Simulation summary

Calculations on NbNiRuRh (Pmmm) with r2SCAN yield an energy of formation of -0.34 eV per atom.